Simulation summary

formula; case; theory; remark; E_seg at the most favorable segregation site, relative to a substitutional site in bulk Rh (negative if bound) [eV]
Mg solute at the Σ7(321)[-111] STGB of fcc Rh; solute coverage of one atom per 0.81 nm²; DFT (PBEsol); the same calculation in r2SCAN missed its lab check; -0.21
In at the Rh/TiN coincidence phase boundary with (111) planes facing each other and Ti-terminated TiN; solute coverage 1 atom per 1.00 nm², 16:13 coincidence cell, 13.9° rotation, TiN strained -0.4% and -0.4%; RPBE; "not checked against measurements; an idealized interface, with no sites tried inside the TiN"; -0.26